transition-state theory on optB88-vdW//r²SCAN+rVV10 run on OH-terminated amorphous Al2O3 (7.2 OH nm⁻²), MoCl5 adsorbed on a full inhibitor layer of benzoic acid (bound by PhCOOH + OH* → C7H5O2* + H2O; 4.5 per nm²), surface cell area 1.11 nm², p = 10 Pa (remark: not checked against measurements; one patch of a glass that a learned potential made; the slab has a lower form; with estimated vibrations) finished: log10 of the equilibrium fractional coverage by the intact molecule, ignoring reactions (400 °C) = -8.4